Computed values

According to r²SCAN with semicore states, an O atom (bonded to 2 Ga and 2 Zn at 1.90 to 2.11 Å) in amorphous Ga-Zn oxide (Ga:Zn = 5:1) (defect-free, quenched sample 8) (remark: such values missed their lab check; a learned potential made the glass) has an electric quadrupole coupling constant C_Q of the O-17 nucleus of 2.54 MHz.
According to LAK on r²SCAN geometries, an O atom (bonded to 1 In, 2 Ga and 1 Zn; 2.98 Å from the defect) at interstitial H (charge -1; as H on metal; nearest metals Ga at 1.6 Å, In at 2.0 Å, Zn at 3.0 Å, Ga at 3.1 Å and In at 3.5 Å) in amorphous In-Ga-Zn oxide (In:Ga:Zn = 2:3:1) (remark: such values missed their lab check; a learned potential made the glass; usually not the lowest form at this charge; includes a lasting rearrangement of the glass) has an electric quadrupole coupling constant C_Q of the O-17 nucleus of -3.47 MHz.
At the DFT-r2SCAN level, an O atom (bonded to 3 In and 1 Zn; 3.58 Å from the defect) at interstitial H (charge -1; as H on metal; nearest metals In at 1.8 Å, Zn at 2.7 Å, In at 2.8 Å, Zn at 2.9 Å and Zn at 2.9 Å) in a-InZnO (In:Zn = 1:5) (remark: such values missed their lab check; a learned potential made the glass; usually not the lowest form at this charge; includes a lasting rearrangement of the glass) shows an electric quadrupole coupling constant C_Q of the O-17 nucleus of 2.70 MHz and a η_Q of 0.58.
According to LAK on r²SCAN geometries, an O atom (bonded to 3 In at 2.05 to 2.11 Å) in amorphous In-Ga-Zn-O (In:Ga:Zn = 3:2:1) (defect-free, melt-quenched sample 4) (remark: such values missed their lab check; a learned potential made the glass) has an electric quadrupole coupling constant C_Q of the O-17 nucleus of 2.03 MHz.
According to r²SCAN with semicore states, an O atom (bonded to 3 In at 2.07 to 2.16 Å) in amorphous In-Ga-Zn oxide (In:Ga:Zn = 5:1:6) (defect-free, quenched sample 6) (remark: such values missed their lab check; a learned potential made the glass) has an electric quadrupole coupling constant C_Q of the O-17 nucleus of 2.78 MHz.
At the HSE06 on r²SCAN geometries level, an O atom (bonded to 2 Ga and 2 Zn; to 2 Ga and 1 Zn without the defect; 2.64 Å from the defect) at interstitial H (charge -1; as H on metal; nearest metals Ga at 1.6 Å, Ga at 2.5 Å, Zn at 2.6 Å, Ga at 2.9 Å and Ga at 3.1 Å) in amorphous Ga-Zn oxide (Ga:Zn = 2:1) (remark: such values missed their lab check; a learned potential made the glass; usually not the lowest form at this charge) shows an electric quadrupole coupling constant C_Q of the O-17 nucleus of 3.73 MHz.
At the HSE06 on r²SCAN geometries level, an O atom (bonded to 4 In; 3.62 Å from the defect) at interstitial H (charge -1; as a hydroxyl; nearest metals In at 2.5 Å, In at 2.7 Å, In at 2.8 Å, In at 2.9 Å and In at 2.9 Å) in In₂O₃ with an amorphous structure (remark: such values missed their lab check; a learned potential made the glass; it may ionize in a larger cell; metals trap two of the electrons, and in HSE06 such forms are almost never as stable as charge +1; includes a lasting rearrangement of the glass) shows an electric quadrupole coupling constant C_Q of the O-17 nucleus of 2.10 MHz.
At the LAK on r²SCAN geometries level, an O atom (bonded to 1 In and 3 Zn; 2.79 Å from the defect) at an O vacancy with one H 2.4 Å away (charge -1; as H on metal; the missing O was bonded to 1 In and 3 Zn; the metals nearest to the vacant site are In at 1.7 Å, Zn at 1.8 Å, Zn at 2.0 Å, Zn at 2.3 Å and In at 3.3 Å) in a-InZnO (In:Zn = 1:3) (remark: such values missed their lab check; a learned potential made the glass; it may ionize in a larger cell; metals trap two of the electrons, and in HSE06 such forms are almost never as stable as charge +1) shows an electric quadrupole coupling constant C_Q of the O-17 nucleus of 4.62 MHz.